DFT results

Compound & System & Functional & Remark & Energy of the final state relative to the neutral dangling bond alone and HCl in the gas [eV] \\
\hline
a Ge dangling bond (backed by three Ge) near the interface of HfO2 on Ge(001) & 0.7 Å into the Ge from interface 2, the lower (001) face of Ge against HfO2, total charge 0, reaction: among the atoms of Ge• + HCl, a step that breaks Ge-Ge, Hf-O and O-H and forms Ge-H and Hf-Cl & HSE & one path at one site in one model; an end point may not be fully relaxed; the path dips below its end; the products have a lower arrangement; not checked against measurements & 0.82 \\